DFT results

Crystal	Symmetry	Method	Modulus of rigidity [GPa]	Young's modulus E [GPa]
orthorhombic Ag2 Sn3 Sr3	Cmcm	r2SCAN+rVV10	28	70
Gd2Fe17C3	R-3m	r²SCAN	82	208
Ti3Mo3B4	Amm2	r²SCAN	193	462
eta-W3Fe3C	-	r²SCAN	132	336
trigonal Cu2 Gd1 Li1 Sb2	P-3m1	r²SCAN	38	98
monoclinic Ba1 Ga2 Mg3	C2/m	r²SCAN	24	61
hexagonal Al5 Ba4 Mg3	P63/mmc	r2SCAN+rVV10	23	55
monoclinic O19 Sr7 W4	C2/m	r2SCAN+rVV10	60	153